With ωB97M-V without VV10//ωB97X-D3(BJ), we obtain for gaseous SiMe3(OCH2CF3) (name: trimethyl(2,2,2-trifluoroethoxy)silane) a dipole moment μ of 2.25 D. With scalar-relativistic r2SCAN, we obtain for a two-atom system of uncharged Ne and Co in free space (lowest electronic state found, positive when Co carries the partial positive charge) an electric dipole moment at an internuclear distance of 0.15 Å of 0.47 D, an electric dipole moment at an internuclear distance of 0.2 Å of 1.02 D, an electric dipole moment at an internuclear distance of 0.25 Å of 1.15 D, an electric dipole moment at an internuclear distance of 0.3 Å of 0.97 D, an electric dipole moment at an internuclear distance of 0.35 Å of 1.61 D and an electric dipole moment at an internuclear distance of 0.4 Å of 0.95 D. With scalar-relativistic r2SCAN, we obtain for a two-atom system of uncharged Y and Bi in free space (lowest electronic state found, positive when Bi carries the partial positive charge) an electric dipole moment at an internuclear distance of 2.4 Å of -5.54 D and an electric dipole moment at an internuclear distance of 2.6 Å of -6.25 D. Calculations on gaseous AsH2(SiH3) (name: (silyl)arsine) with ωB97M-V without VV10//ωB97X-D3(BJ) yield a dipole moment μ of 0.28 D.